DFT results

At the DFT (PBEsol) level, a (010)-oriented CuGaSeTe surface [Cc, no. 9] (slab thickness = 8.2 Å) shows a mean nearest-neighbour (NN) spacing of 2.414 Å, a separation of the film's two opposite outermost atomic planes of 6.821 Å and a minimum nearest-neighbour distance of 2.322 Å.
According to DFT (PBE), a (110)-oriented W4Mo surface [C2/m, no. 12] (slab thickness = 4.2 Å) has a mean nearest-neighbour (NN) spacing of 2.502 Å, a separation of the film's two opposite outermost atomic planes of 2.918 Å and a minimum nearest-neighbour distance of 2.465 Å.
According to DFT (PBEsol), a (100)-oriented Pb6S3Se2Te surface [C2/m, no. 12] (slab thickness = 12.8 Å) has a mean nearest-neighbour (NN) spacing of 2.821 Å, a separation of the film's two opposite outermost atomic planes of 10.80 Å and a minimum nearest-neighbour distance of 2.725 Å.
At the PBE+D3(BJ) level, a nanosheet of SnGeS2Se2 [Pm, no. 6] (3-layer slab) shows a mean nearest-neighbour (NN) spacing of 2.524 Å, a vertical height h between the lowest and highest atoms of 14.79 Å and a mean interlayer spacing ⟨d⟩ of 5.880 Å.